DFT results

FeC4N6 [P4_2/mnm]; DFT (PBEsol); softest optical mode frequency at q = 0 (negative if unstable) 36.19 cm-1
ZrPd4Au4 [I4/mmm]; PET-OMat-S (machine-learned potential); softest optical mode frequency at q = 0 (negative if unstable) 73.54 cm-1
SrPd3Cu2 [P6/mmm]; PET-OMat-S (machine-learned potential); softest optical mode frequency at q = 0 (negative if unstable) 59.68 cm-1
IrPt2Cu3 [Pmmm]; r2SCAN meta-GGA; softest optical mode frequency at q = 0 (negative if unstable) 75.32 cm-1
HfPd2Al [P63/mmc]; PET-OMAD-S (machine-learned potential); softest optical mode frequency at q = 0 (negative if unstable) 82.87 cm-1
CuScTe2 [I-42d]; SevenNet-l3i5 (machine-learned potential); softest optical mode frequency at q = 0 (negative if unstable) 39.32 cm-1
Sc2InSe [R-3m]; PET-OMat-S (machine-learned potential); softest optical mode frequency at q = 0 (negative if unstable) 96.72 cm-1
Mg6S5Se [C2/m]; vdW-DF2; softest optical mode frequency at q = 0 (negative if unstable) 119.8 cm-1